Computed values

Compound, Space group, System, experiment, Method, Result
rhombohedral Cd1 Hg1 S1 Se1, #160, -, -, PET-OMat-S (machine-learned potential), GH 15.69 GPa; VRH Young's modulus 42.29 GPa; stiffness matrix element C11 72.02 GPa; stiffness matrix element C12 34.98 GPa; stiffness matrix element C13 31.43 GPa; stiffness matrix element C33 77.64 GPa
orthorhombic Cu1 Ge1 Sm1, #63, -, -, PET-OMat-S (machine-learned potential), GH 48.44 GPa; VRH Young's modulus 121.8 GPa; highest phonon frequency at q = 0 for the cell used in the calculation 226.6 cm⁻¹; VRH Poisson's ratio 0.257; polycrystalline longitudinal sound velocity 4.344 km s⁻¹; aggregate shear-wave velocity VS 2.485 km s⁻¹
Li3TaSe4, I-42m, -, -, DFT (LDA), GH 7.55 GPa; VRH Young's modulus 20.84 GPa; stiffness matrix element C11 40.43 GPa; stiffness matrix element C12 22.19 GPa; stiffness matrix element C13 24.36 GPa
tetragonal Al4 Co1 Ni1 Rh2, #99, -, -, PET-OMat-S (machine-learned potential), GH 87.69 GPa; VRH Young's modulus 225.5 GPa; stiffness matrix element C11 254.8 GPa; stiffness matrix element C12 132.1 GPa; stiffness matrix element C13 137.9 GPa; stiffness matrix element C33 252.8 GPa
rhombohedral Lu1 Na1 Se2, #166, on the lattice of NaGdSe2, -, DFT-PBEsol, GH 24.42 GPa; VRH Young's modulus 58.85 GPa; stiffness matrix element C11 80.35 GPa; stiffness matrix element C12 16.05 GPa; stiffness matrix element C13 15.79 GPa
cubic Nb1 O2, #225, -, "Nb1 O2 (tetragonal, I41/a): shear modulus = 97.19 GPa (296 K, Hill average from single-crystal constants, ultrasonic pulse), Poisson's ratio = 0.319 (296 K, Hill average from single-crystal constants, ultrasonic pulse), longitudinal speed of sound = 7.832 km/s (296 K, Hill average from single-crystal constants, ultrasonic pulse), transverse speed of sound = 4.041 km/s (296 K, Hill average from single-crystal constants, ultrasonic pulse)", PET-OMat-S (machine-learned potential), GH 145.3 GPa; VRH Young's modulus 369.1 GPa; energy relative to the I41/a phase 167.1 meV atom⁻¹; VRH Poisson's ratio 0.271; polycrystalline longitudinal sound velocity 8.449 km s⁻¹; aggregate shear-wave velocity VS 4.738 km s⁻¹
Ta3MnIr4, Cmmm, -, -, PET-OMat-S (machine-learned potential), GH 104.8 GPa; VRH Young's modulus 272.5 GPa; VRH Poisson's ratio 0.300; polycrystalline longitudinal sound velocity 4.465 km s⁻¹; aggregate shear-wave velocity VS 2.387 km s⁻¹; elastic-constant Debye temperature TD 318.9 K
Cd2Zn2S3Se, P3m1, -, -, PET-MAD-S 1.6 (machine-learned potential), GH 22.02 GPa; VRH Young's modulus 59.08 GPa; stiffness matrix element C11 89.36 GPa; stiffness matrix element C12 48.02 GPa; stiffness matrix element C13 42.13 GPa; stiffness matrix element C33 118.0 GPa
monoclinic Cs1 Li1 Rb1 Sb1, #11, -, -, DFT-r2SCAN, GH 6.26 GPa; VRH Young's modulus 16.22 GPa; VRH Poisson's ratio 0.296; polycrystalline longitudinal sound velocity 2.491 km s⁻¹; aggregate shear-wave velocity VS 1.341 km s⁻¹
Ba3Mg4La, P4/mmm, -, -, PET-OMat-S (machine-learned potential), GH 12.39 GPa; VRH Young's modulus 30.02 GPa; stiffness matrix element C11 25.51 GPa; stiffness matrix element C12 13.04 GPa; stiffness matrix element C13 12.83 GPa; stiffness matrix element C33 27.85 GPa
cubic Ba1 O3 Ti1, #221, at 12 GPa, "Ba1 O3 Ti1 (cubic, Pm-3m) at ambient pressure: Young's modulus = 120 GPa (ceramic, above Tc), C11 = 214 GPa, C12 = 140 GPa, C44 = 108 GPa (single crystal, paraelectric phase); Ba1 O3 Ti1 (tetragonal, P4mm) at ambient pressure: shear modulus = 67 GPa (polycrystal, 293 K)", DFT-PBEsol, GH 138.0 GPa; VRH Young's modulus 345.4 GPa; stiffness matrix element C11 413.1 GPa; stiffness matrix element C12 141.1 GPa; stiffness matrix element C44 139.3 GPa
tetragonal Hg4 Mg1 S1 Te4, #119, -, -, DFT-PBEsol, GH 12.96 GPa; VRH Young's modulus 35.33 GPa; stiffness matrix element C11 67.45 GPa; stiffness matrix element C12 26.08 GPa; stiffness matrix element C13 37.65 GPa; stiffness matrix element C33 51.30 GPa